{"compound": "amorphous Ca-Zr-B-P (20 at.% Zr, 7 at.% B and 5 at.% P, balance Ca)", "method": "r²SCAN", "remark": "a learned potential made the glass; the alloy has partly unmixed; this method failed its lab check", "total thermal conductivity at 300 K [W/(m K)]": 5.38, "electronic thermal conductivity at 300 K [W/(m K)]": 5.02, "vibrational thermal conductivity at 300 K [W/(m K)]": 0.37}
{"compound": "amorphous W67N33", "method": "r²SCAN", "remark": "a learned potential made the glass; this method failed its lab check", "total thermal conductivity at 300 K [W/(m K)]": 4.10, "electronic thermal conductivity at 300 K [W/(m K)]": 3.57, "vibrational thermal conductivity at 300 K [W/(m K)]": 0.53}
{"compound": "amorphous Al3W", "method": "r²SCAN", "remark": "a learned potential made the glass; some cells are partly ordered; this method failed its lab check", "total thermal conductivity at 300 K [W/(m K)]": 3.20, "electronic thermal conductivity at 300 K [W/(m K)]": 2.64, "vibrational thermal conductivity at 300 K [W/(m K)]": 0.56}
{"compound": "amorphous Mo-B (28 at.% B, balance Mo)", "method": "r²SCAN", "remark": "a learned potential made the glass; this method failed its lab check", "total thermal conductivity at 300 K [W/(m K)]": 5.99, "electronic thermal conductivity at 300 K [W/(m K)]": 5.27, "vibrational thermal conductivity at 300 K [W/(m K)]": 0.73}
{"compound": "amorphous Ni7B3", "method": "r²SCAN", "remark": "a learned potential made the glass; this method failed its lab check", "total thermal conductivity at 300 K [W/(m K)]": 7.60, "electronic thermal conductivity at 300 K [W/(m K)]": 6.67, "vibrational thermal conductivity at 300 K [W/(m K)]": 0.93}
{"compound": "amorphous Zr-Si (36 at.% Si, balance Zr)", "method": "r²SCAN", "remark": "a learned potential made the glass; this method failed its lab check", "total thermal conductivity at 300 K [W/(m K)]": 3.95, "electronic thermal conductivity at 300 K [W/(m K)]": 3.45, "vibrational thermal conductivity at 300 K [W/(m K)]": 0.50}
{"compound": "amorphous Ti-Si-Cu (32 at.% Si and 15 at.% Cu, balance Ti)", "method": "r²SCAN", "remark": "a learned potential made the glass; this method failed its lab check", "total thermal conductivity at 300 K [W/(m K)]": 4.20, "electronic thermal conductivity at 300 K [W/(m K)]": 3.47, "vibrational thermal conductivity at 300 K [W/(m K)]": 0.73}
{"compound": "amorphous Cu-P-Ti (23 at.% P and 13 at.% Ti, balance Cu)", "method": "r²SCAN", "remark": "a learned potential made the glass; the alloy has partly unmixed; this method failed its lab check", "total thermal conductivity at 300 K [W/(m K)]": 4.10, "electronic thermal conductivity at 300 K [W/(m K)]": 3.51, "vibrational thermal conductivity at 300 K [W/(m K)]": 0.59}
{"compound": "amorphous W-Si (24 at.% Si, balance W)", "method": "r²SCAN", "remark": "a learned potential made the glass; this method failed its lab check", "total thermal conductivity at 300 K [W/(m K)]": 4.98, "electronic thermal conductivity at 300 K [W/(m K)]": 4.46, "vibrational thermal conductivity at 300 K [W/(m K)]": 0.53}
{"compound": "amorphous Mo-Ni (28 at.% Ni, balance Mo)", "method": "r²SCAN", "remark": "a learned potential made the glass; this method failed its lab check", "total thermal conductivity at 300 K [W/(m K)]": 7.65, "electronic thermal conductivity at 300 K [W/(m K)]": 6.82, "vibrational thermal conductivity at 300 K [W/(m K)]": 0.84}
{"compound": "amorphous W-N-Si (39 at.% N and 5 at.% Si, balance W)", "method": "r²SCAN", "remark": "a learned potential made the glass; this method failed its lab check", "total thermal conductivity at 300 K [W/(m K)]": 3.05, "electronic thermal conductivity at 300 K [W/(m K)]": 2.55, "vibrational thermal conductivity at 300 K [W/(m K)]": 0.50}
{"compound": "amorphous Ca-B-Si-Zr (24 at.% B, 15 at.% Si and 7 at.% Zr, balance Ca)", "method": "r²SCAN", "remark": "a learned potential made the glass; this method failed its lab check", "total thermal conductivity at 300 K [W/(m K)]": 2.60, "electronic thermal conductivity at 300 K [W/(m K)]": 2.19, "vibrational thermal conductivity at 300 K [W/(m K)]": 0.41}
{"compound": "amorphous Ti-Zr-Al (32 at.% Zr and 12 at.% Al, balance Ti)", "method": "r²SCAN", "remark": "a learned potential made the glass; some cells are partly ordered; this method failed its lab check", "total thermal conductivity at 300 K [W/(m K)]": 4.81, "electronic thermal conductivity at 300 K [W/(m K)]": 4.15, "vibrational thermal conductivity at 300 K [W/(m K)]": 0.67}
{"compound": "amorphous Zr-Ta (37 at.% Ta, balance Zr)", "method": "r²SCAN", "remark": "a learned potential made the glass; some cells are partly ordered; this method failed its lab check", "total thermal conductivity at 300 K [W/(m K)]": 5.98, "electronic thermal conductivity at 300 K [W/(m K)]": 5.46, "vibrational thermal conductivity at 300 K [W/(m K)]": 0.52}
{"compound": "amorphous Zr74Ir26", "method": "r²SCAN", "remark": "a learned potential made the glass; this method failed its lab check", "total thermal conductivity at 300 K [W/(m K)]": 5.07, "electronic thermal conductivity at 300 K [W/(m K)]": 4.55, "vibrational thermal conductivity at 300 K [W/(m K)]": 0.51}
{"compound": "amorphous Zr-Si-Ti (26 at.% Si and 12 at.% Ti, balance Zr)", "method": "r²SCAN", "remark": "a learned potential made the glass; this method failed its lab check", "total thermal conductivity at 300 K [W/(m K)]": 4.45, "electronic thermal conductivity at 300 K [W/(m K)]": 3.91, "vibrational thermal conductivity at 300 K [W/(m K)]": 0.53}
{"compound": "amorphous Zr-Ni (35 at.% Ni, balance Zr)", "method": "r²SCAN", "remark": "a learned potential made the glass; this method failed its lab check", "total thermal conductivity at 300 K [W/(m K)]": 5.11, "electronic thermal conductivity at 300 K [W/(m K)]": 4.49, "vibrational thermal conductivity at 300 K [W/(m K)]": 0.62}
{"compound": "amorphous Ni-Al-P (20 at.% Al and 16 at.% P, balance Ni)", "method": "r²SCAN", "remark": "a learned potential made the glass; this method failed its lab check", "total thermal conductivity at 300 K [W/(m K)]": 5.52, "electronic thermal conductivity at 300 K [W/(m K)]": 4.77, "vibrational thermal conductivity at 300 K [W/(m K)]": 0.75}
{"compound": "amorphous Mo-Si (33 at.% Si, balance Mo)", "method": "r²SCAN", "remark": "a learned potential made the glass; some cells are partly ordered; this method failed its lab check", "total thermal conductivity at 300 K [W/(m K)]": 5.29, "electronic thermal conductivity at 300 K [W/(m K)]": 4.62, "vibrational thermal conductivity at 300 K [W/(m K)]": 0.68}
{"compound": "amorphous Mo-B-Ti-W (30 at.% B, 10 at.% Ti and 6 at.% W, balance Mo)", "method": "r²SCAN", "remark": "a learned potential made the glass; this method failed its lab check", "total thermal conductivity at 300 K [W/(m K)]": 5.51, "electronic thermal conductivity at 300 K [W/(m K)]": 4.88, "vibrational thermal conductivity at 300 K [W/(m K)]": 0.63}
{"compound": "amorphous Zr-Cu-Ni-Al-Ti (17.9 at.% Cu, 14.6 at.% Ni, 10 at.% Al and 5 at.% Ti, balance Zr)", "method": "r²SCAN", "remark": "a learned potential made the glass; this method failed its lab check", "total thermal conductivity at 300 K [W/(m K)]": 4.77, "electronic thermal conductivity at 300 K [W/(m K)]": 4.21, "vibrational thermal conductivity at 300 K [W/(m K)]": 0.56}
{"compound": "amorphous Ni-N-Si-W (22 at.% N, 9 at.% Si and 9 at.% W, balance Ni)", "method": "r²SCAN", "remark": "a learned potential made the glass; this method failed its lab check", "total thermal conductivity at 300 K [W/(m K)]": 4.56, "electronic thermal conductivity at 300 K [W/(m K)]": 3.92, "vibrational thermal conductivity at 300 K [W/(m K)]": 0.64}
{"compound": "amorphous Ni-Au-P (31 at.% Au and 25 at.% P, balance Ni)", "method": "r²SCAN", "remark": "a learned potential made the glass; the alloy has partly unmixed; this method failed its lab check", "total thermal conductivity at 300 K [W/(m K)]": 5.12, "electronic thermal conductivity at 300 K [W/(m K)]": 4.73, "vibrational thermal conductivity at 300 K [W/(m K)]": 0.39}
{"compound": "amorphous Ta-Cu-N (27 at.% Cu and 22 at.% N, balance Ta)", "method": "r²SCAN", "remark": "a learned potential made the glass; this method failed its lab check", "total thermal conductivity at 300 K [W/(m K)]": 3.98, "electronic thermal conductivity at 300 K [W/(m K)]": 3.49, "vibrational thermal conductivity at 300 K [W/(m K)]": 0.50}
{"compound": "amorphous Ni50B35W15", "method": "r²SCAN", "remark": "a learned potential made the glass; this method failed its lab check", "total thermal conductivity at 300 K [W/(m K)]": 4.91, "electronic thermal conductivity at 300 K [W/(m K)]": 4.27, "vibrational thermal conductivity at 300 K [W/(m K)]": 0.64}
{"compound": "amorphous W51Y20Zr17Al12", "method": "r²SCAN", "remark": "a learned potential made the glass; this method failed its lab check", "total thermal conductivity at 300 K [W/(m K)]": 4.50, "electronic thermal conductivity at 300 K [W/(m K)]": 4.06, "vibrational thermal conductivity at 300 K [W/(m K)]": 0.43}
{"compound": "amorphous Zr-W-Si (28 at.% W and 5 at.% Si, balance Zr)", "method": "r²SCAN", "remark": "a learned potential made the glass; this method failed its lab check", "total thermal conductivity at 300 K [W/(m K)]": 5.34, "electronic thermal conductivity at 300 K [W/(m K)]": 4.83, "vibrational thermal conductivity at 300 K [W/(m K)]": 0.52}
{"compound": "amorphous Ni57Ta43", "method": "r²SCAN", "remark": "a learned potential made the glass; this method failed its lab check", "total thermal conductivity at 300 K [W/(m K)]": 5.02, "electronic thermal conductivity at 300 K [W/(m K)]": 4.46, "vibrational thermal conductivity at 300 K [W/(m K)]": 0.55}
{"compound": "amorphous Mg7Ga2Zn", "method": "r²SCAN", "remark": "a learned potential made the glass; this method failed its lab check", "total thermal conductivity at 300 K [W/(m K)]": 11.1, "electronic thermal conductivity at 300 K [W/(m K)]": 10.6, "vibrational thermal conductivity at 300 K [W/(m K)]": 0.50}
{"compound": "amorphous Ta-Ti (24 at.% Ti, balance Ta)", "method": "r²SCAN", "remark": "a learned potential made the glass; some cells are partly ordered; this method failed its lab check", "total thermal conductivity at 300 K [W/(m K)]": 5.43, "electronic thermal conductivity at 300 K [W/(m K)]": 4.95, "vibrational thermal conductivity at 300 K [W/(m K)]": 0.48}
{"compound": "amorphous W-Y-P-Al (20 at.% Y, 17 at.% P and 12 at.% Al, balance W)", "method": "r²SCAN", "remark": "a learned potential made the glass; the alloy has partly unmixed; this method failed its lab check", "total thermal conductivity at 300 K [W/(m K)]": 3.54, "electronic thermal conductivity at 300 K [W/(m K)]": 3.14, "vibrational thermal conductivity at 300 K [W/(m K)]": 0.40}
{"compound": "amorphous Ta-Ti-B-Nb (29 at.% Ti, 24 at.% B and 8 at.% Nb, balance Ta)", "method": "r²SCAN", "remark": "a learned potential made the glass; this method failed its lab check", "total thermal conductivity at 300 K [W/(m K)]": 4.63, "electronic thermal conductivity at 300 K [W/(m K)]": 4.17, "vibrational thermal conductivity at 300 K [W/(m K)]": 0.46}